{"formula": "Ni₁₂Hf₂Si₇", "sg": "P3̄, #147", "case": "germanium substitutional on silicon (6-fold site), 1 in every 14 substituted", "xc": "DFT (PBEsol)", "density of states N(E) averaged over approximately E_F ± 0.4 eV [states/eV per atom]": 0.503}
{"formula": "SiC", "sg": "C2, #5", "xc": "GFN1-xTB (tight binding)", "density of states N(E) averaged over approximately E_F ± 0.4 eV [states/eV per atom]": 0.213}
{"formula": "BiSnIn₂Au₂", "sg": "R3m, #160", "case": "neutral indium-on-gold antisite defect (next to 1 Bi, 6 In and 1 Sn), 24-atom simulation cell", "xc": "r2SCAN meta-GGA", "density of states N(E) averaged over approximately E_F ± 0.4 eV [states/eV per atom]": 0.395}
{"formula": "IrCo2Al3", "sg": "P4/mmm", "case": "Mn substituting for Ir, 1 in 4", "xc": "BEEF-vdW", "density of states N(E) averaged over approximately E_F ± 0.4 eV [states/eV per atom]": 0.447, "DOS spin polarization near E_F [%]": -30.03, "net magnetic moment of the simulation cell (spin only) [μ_B]": 0.601, "highest spin magnetic moment among all atomic sites [μ_B]": 1.652}
{"formula": "Nb₄SiC₂", "sg": "Cmcm, #63", "xc": "HSE06 hybrid DFT", "density of states N(E) averaged over approximately E_F ± 0.4 eV [states/eV per atom]": 0.314}
{"formula": "awaruite (FeNi₃)", "case": "beryllium substitutional on iron, 1 in every 8 substituted", "xc": "r2SCAN-L", "density of states N(E) averaged over approximately E_F ± 0.4 eV [states/eV per atom]": 0.727, "DOS spin polarization near E_F [%]": -57.89, "net magnetic moment of the simulation cell (spin only) [μ_B]": 35.05, "highest spin magnetic moment among all atomic sites [μ_B]": 2.917}
{"formula": "CaAgGe2", "sg": "Pnma", "case": "Y substituting for Ca, 1 in 8", "xc": "r2SCAN+SOC", "density of states N(E) averaged over approximately E_F ± 0.4 eV [states/eV per atom]": 0.245}
{"formula": "CoTa₂", "sg": "I4/mcm, #140", "case": "silicon substitutional on cobalt, 1 in every 8 substituted", "xc": "DFT-LDA", "density of states N(E) averaged over approximately E_F ± 0.4 eV [states/eV per atom]": 0.948}
{"formula": "SnPd₅Te₂", "case": "neutral tellurium-on-palladium antisite defect (12-fold site) in a sheet, 32-atom simulation cell", "xc": "HSE06 hybrid DFT", "density of states N(E) averaged over approximately E_F ± 0.4 eV [states/eV per atom]": 0.403}
{"formula": "TiPd2Zn3", "sg": "P4mm", "case": "neutral Pd vacancy (next to 4 Pd, 1 Ti and 9 Zn), 24-atom cell", "xc": "HSE06 hybrid DFT", "density of states N(E) averaged over approximately E_F ± 0.4 eV [states/eV per atom]": 0.358, "DOS spin polarization near E_F [%]": 1.46, "net magnetic moment of the simulation cell (spin only) [μ_B]": 2.563, "highest spin magnetic moment among all atomic sites [μ_B]": 1.016}
{"formula": "NiCo₃Ti₂", "sg": "R3̄m, #166", "case": "tantalum substitutional on titanium, 1 in every 8 substituted", "xc": "HSEsol", "remark": "doubtful: the cells may be in different spin or electronic states, so their differences needn't come from the stated change", "density of states N(E) averaged over approximately E_F ± 0.4 eV [states/eV per atom]": 0.528}
{"formula": "Ni₇PdGe₄", "sg": "Pm, #6", "case": "iridium substitutional on nickel (site 2 of 7), 1 in every 14 substituted", "xc": "r2SCAN meta-GGA", "density of states N(E) averaged over approximately E_F ± 0.4 eV [states/eV per atom]": 0.424}
{"formula": "Mo₃ZrS₈", "sg": "Imm2, #44", "xc": "r2SCAN+rVV10+SOC", "density of states N(E) averaged over approximately E_F ± 0.4 eV [states/eV per atom]": 0.264}
{"formula": "B2 AlIr", "case": "gold substitutional on iridium, 1 in every 16 substituted", "xc": "DFT-LDA", "density of states N(E) averaged over approximately E_F ± 0.4 eV [states/eV per atom]": 0.377}
{"formula": "CoTi", "sg": "Cmcm, #63", "xc": "HSE06 hybrid DFT", "density of states N(E) averaged over approximately E_F ± 0.4 eV [states/eV per atom]": 0.288}
{"formula": "Zr3ZnN", "sg": "Cmcm", "case": "neutral Zr vacancy (15-fold site), 30-atom cell", "xc": "DFT-LDA", "density of states N(E) averaged over approximately E_F ± 0.4 eV [states/eV per atom]": 0.692}
{"formula": "Au₂V₄CN", "sg": "P3̄m1, #164", "case": "silicon substitutional on carbon, 1 in every 4 substituted", "xc": "r2SCAN meta-GGA", "density of states N(E) averaged over approximately E_F ± 0.4 eV [states/eV per atom]": 0.725}
{"formula": "Cu₅Mg", "sg": "P6/mmm, #191", "xc": "DFT (PBEsol)", "density of states N(E) averaged over approximately E_F ± 0.4 eV [states/eV per atom]": 0.332}
{"formula": "CuMn₃O₄", "sg": "Fmmm, #69", "xc": "r2SCAN meta-GGA", "density of states N(E) averaged over approximately E_F ± 0.4 eV [states/eV per atom]": 0.319, "DOS spin polarization near E_F [%]": -0.39, "highest spin magnetic moment among all atomic sites [μ_B]": 3.246}
{"formula": "AuCaAs", "sg": "P31m, #157", "case": "germanium substitutional on arsenic (next to 3 Au and 6 Ca), 1 in every 9 substituted", "xc": "DFT (PBEsol)", "density of states N(E) averaged over approximately E_F ± 0.4 eV [states/eV per atom]": 0.216}
{"formula": "Cr₃Ge", "sg": "Pm3̄n, #223", "case": "antimony substitutional on germanium, 1 in every 8 substituted", "xc": "r2SCAN+rVV10+SOC", "density of states N(E) averaged over approximately E_F ± 0.4 eV [states/eV per atom]": 0.739}
{"formula": "Zn₃Pt₂Sc", "sg": "P6/mmm, #191", "case": "titanium substitutional on scandium, 1 in every 6 substituted", "xc": "r2SCAN meta-GGA", "density of states N(E) averaged over approximately E_F ± 0.4 eV [states/eV per atom]": 0.453, "DOS spin polarization near E_F [%]": -3.32, "highest spin magnetic moment among all atomic sites [μ_B]": 0.803}
{"formula": "Nb3Rh", "sg": "Pm-3n", "case": "Sb substituting for Rh, 1 in 8", "xc": "r2SCAN+SOC", "density of states N(E) averaged over approximately E_F ± 0.4 eV [states/eV per atom]": 0.832}
{"formula": "IrMoV₁₄", "sg": "P4/mmm, #123", "case": "neutral vanadium monovacancy (site 3 of 5), 32-atom simulation cell", "xc": "r2SCAN meta-GGA", "density of states N(E) averaged over approximately E_F ± 0.4 eV [states/eV per atom]": 1.190}